Task: estimate the HSE12s result for intermetallic Ti₂Ta₂Mn (Fmmm).
Answer: theoretical bandgap 0.00 eV

Q: What does DFT (PBEsol) give for Be₂HgZnTe₄ (beryllium mercury zinc telluride) (Pmm2) (remark: without LO-TO splitting)?
A: The ω_max(Γ) is 453 cm⁻¹.

Q: What does DFT (PBEsol) give for Cu₂CdSiO₃Se (Cm)?
A: The formation energy is -1.09 eV atom⁻¹.

Task: estimate the HLE17 result for BaInP (barium indium phosphide) (P3m1).
Answer: hole effective mass m_h* harmonically averaged over directions 0.495 m_e

Task: estimate the HLE17 result for intermetallic SrMg₅Bi₄ (P3̄m1).
Answer: hole effective mass m_h* harmonically averaged over directions 0.108 m_e

Q: What does DFT (PBEsol) give for In₂Ga₂AlP₅ (indium gallium aluminum phosphide) (I4̄m2)?
A: The polycrystalline shear wave velocity is 3.165 km s⁻¹ and the θ_D from elastic constants is 373.4 K.

Task: estimate the DFT (PBEsol) result for CuYS₂ (copper yttrium sulfide) (Pnma).
Answer: lowest optical phonon frequency at Γ (imaginary shown as negative) 33.16 cm⁻¹, lattice thermal conductivity (κ_xx + κ_yy + κ_zz)/3 at 300 K 3.448 W/(m K) and directionally averaged lattice thermal conductivity at 300 K without isotope scattering 3.459 W/(m K)

Task: estimate the DFT (PBEsol) result for CaAl₂GaSi (calcium aluminum gallium silicide) (I4mm).
Answer: formation energy -0.30 eV atom⁻¹

Task: estimate the HSE06 hybrid DFT result for LaBiO₄ (lanthanum bismuth oxide) (I4₁/a) (keeping the LaSbO₄ lattice).
Answer: theoretical minimum vertical band gap 2.898 eV

Q: What does OFR2 give for intermetallic TaW₄ (R3̄m)?
A: The cell volume per atom is 16.1 Å^3/atom.

Task: estimate the PET-OMat-S (machine-learned potential) result for In3AlAs4 (P-4m2).
Answer: formation energy -0.28 eV atom⁻¹

Task: estimate the MVS result for ScZn₂SbO₆ (R3) (uniaxial [0001] strain of +1.2%).
Answer: theoretical minimum vertical band gap 3.624 eV

Task: estimate the HSE03 result for Si₃CSn₂ (Imm2) ((100) in-plane biaxial strain of +1.5%, no out-of-plane cell relaxation).
Answer: density of states within about 0.2 eV of the Fermi energy 0.104 states/eV per atom, elastic strain energy 6.183 meV per atom and mean in-plane stress (negative in compression) 3.119 GPa

Q: What does HSE06 hybrid DFT give for LaScCu2 (P4/mmm)?
A: The theoretical bandgap is 0.00 eV.

Q: What does AM05 give for Sb₃Al₂PAs₄ (R3m)?
A: The density of states within about 0.2 eV of the Fermi energy is 0.357 states/eV per atom.

Q: What does PET-OMat-S (machine-learned potential) give for intermetallic Zr₂Co₂Ag (Immm) (under biaxial strain of +0.75% in the (001) plane)?
A: The lowest optical phonon frequency at Γ (imaginary shown as negative) is 105.7 cm⁻¹.